At the PBEsol level, Si: the Si(001) surface with 3 N and 2 O added, structure ee2a27 shows an energy from the start of 1.05 eV.